Calculated properties

substitutional P on a Si site at the C54 TiSi2(001)/bilayer graphene coincidence interface, substituting on the most open Si site, one solute atom per 0.59 nm², matched at 1:4 surface cells, rotated by 0.1°, graphene strained by -2.8% and -3.4%, with a the shortest axis and c the longest by r²SCAN+rVV10 (remark: not checked against measurements; an idealized interface, with no sites tried inside the graphene) -> segregation energy relative to a substitutional site in bulk TiSi2 (negative = favorable segregation) -0.68 eV
one hydrogen atom introduced into the amorphous Ta50Si20N30 structure, one model cell, minimum-energy site, neighbouring Ta (1.85, 1.85 Å) and N (2.41 Å), no ZPE by RPBE on rescaled r²SCAN geometries (remark: not checked against measurements; a learned potential made the glass) -> lowest site solution energy per atom referenced to gaseous H2 -0.05 eV
zinc-blende InP [F-43m], N on P's site next to P on In's site, in its lowest form at each charge by DFT-r2SCAN -> Ω_rel at q = 0 -27.4 Å³, biaxial strain coefficient of the formation energy, (001) plane, tensile strain positive, charge state q = 0 106 meV/%, rate of change of the formation energy with uniaxial-stress tensile strain along [110], q = 0, lowest value over orientations -10 meV/%, strain sensitivity of the defect formation energy under [110] uniaxial tensile stress, signed maximum over orientations (q = 0) 115 meV/%
one added water molecule (whole or as two hydroxyls) in amorphous In-Ga-Zn oxide (In:Ga:Zn = 1:4:1), at a site beside a void where it rests at charge 0 as two hydroxyls, with O bonded to Zn at 2.01 Å, Zn at 2.08 Å, In at 2.17 Å, and O bonded to Ga at 1.98 Å, Ga at 1.98 Å by HISS (remark: a learned potential made the glass; not checked against measurements, and a related check on crystals missed; one site in one model) -> E_2OH − E_molecule -0.17 eV
the reaction 5 MoOCl4(g) + 13 SiH4(g) → Mo5Si3(s) + 5 SiCl4(g) + 5 SiO(g) + 26 H2(g) by ωB97M-V with measured sublimation enthalpies and rev-vdW-DF2's formation energy of the solid (remark: this method missed its lab check) -> ΔH_rxn(298 K) -19.57 eV
cubic diamond (carbon), S at a substitutional site adjacent to H at an interstitial site (S_C–H_i), charge +1, C3v symmetry, local vibrational mode: the 2nd highest of 2, a bend or wag of H across its bond to S, 2-fold degenerate by RPBE at r²SCAN's lattice -> harmonic frequency ω 1941 1/cm
amorphous Si3N4 with NH2 and NH surface densities of 4.3 and 4.3 nm⁻², etch step (*N)2SiF2 + HF(g) + H2O(g) → (*N)SiF3 + *NH + H2O(g) (HF breaking the Si-N back bond, with H2O as the proton's relay; once the site has reacted with 1 HF), attack on the 1.71 Å bond of the Si with pre-reaction bonds to F (1.59, 1.60 Å) and N (1.71, 1.73 Å), in a cell of 1.16 nm² by RPBE//r²SCAN+rVV10 (remark: r2SCAN+rVV10 missed its lab check on barriers; a proton is already shared or passed in the adsorbed state; its edge-sharing tetrahedra may be unusually reactive; one patch of a glass that a learned potential made; one site of one small amorphous model; the surface is metastable, as it has a lower form) -> activation barrier relative to the adsorbed reactants 1.47 eV
clean wurtzite ZnO(10-10) slab, ordered monolayer of the phosphonic acid C11H25O3P (R-PO(OH)2 → RPO3H* + H*, R = undecyl, H* on a surface anion) by optB88-vdW on rev-vdW-DF2 geometries (remark: this kind of calculation missed its lab check; at one density or more, a proton has passed between the heads, so the equation gives their average form; at one density or more, protons moved, so the layer isn't quite the equation's product) -> most stable coverage by energy per molecule (among 2.39, 2.98 and 3.98) 2.98 molecules/nm²
(0001)-oriented fluorinated α-Al2O3 with a bridging-F coverage of 15.3 nm⁻², recoil ejection of F from the surface, kick 50° from the outward normal at a random open azimuth to the outermost F, which has 2 F-Al bonds to the surface, 1.37 nm² cell at 0 K, single trajectory after a 13.18 eV recoil by r²SCAN molecular dynamics -> peak pull-back force F_max(F) 2.58 eV/Å, fluorine height increase Δh at peak force 0.40 Å, ejection angle from the surface normal as the F clears the surface 35 degrees, surface-parallel component of the F kinetic energy at escape 0.63 eV, slab kinetic energy as the F atom clears the surface 1.67 eV, max. displacement in the slab as the F gets clear 0.78 Å
amorphous In-Zn oxide (In:Zn = 1:1), Zn atom (bonded to 4 O; 3.94 Å from the defect) at an O vacancy holding two H (charge +2; as one H on metal and a hydroxyl; the missing O was bonded to 3 In; nearest metals In at 1.9 Å, In at 2.3 Å, In at 2.7 Å, Zn at 3.3 Å and Zn at 3.4 Å) by HSE06 on r²SCAN geometries (remark: such values missed their lab check; a learned potential made the glass; includes a lasting rearrangement of the glass) -> ⁶⁷Zn quadrupolar coupling constant C_Q 35.3 MHz
HfZrO4 (HZO) [Cmmm, orthorhombic], substitutional Pd on the Zr site (Pd_Zr) by DD-RSH-CAM (remark: this charge state isn't settled) -> nearest-neighbor Pd-O distance (charge state +2) 1.94 Å, off-centre displacement of the Pd atom at charge +2 0.19 Å, nearest-neighbor Pd-O distance (charge state +1) 1.96 Å, off-centre displacement of the Pd atom at charge +1 0.05 Å
gaseous VEt3(OH)⁺, cation of: triethyl(hydroxo)vanadium by ωB97M-V//ωB97X-D3(BJ) -> lowest-energy spin multiplicity 1